| crystal | system | method | remark | activation barrier (from the adsorbed state) [eV] | transition-state energy (relative to the separated reactants) [eV] | reverse barrier (from the adsorbed products) [eV] |
|---|---|---|---|---|---|---|
| Ge(111) with a single hydrogen atom chemisorbed on each first-layer germanium atom | etch step (*Ge)SiH2Cl + HCl(g) → *GeH + SiH2Cl2(g) (HCl breaking the last Si-Ge back bond), 1.25 nm² cell | HSE06-D3(BJ)//r2SCAN+rVV10 | r2SCAN+rVV10 missed its lab check on barriers | 1.52 | 1.28 | 1.91 |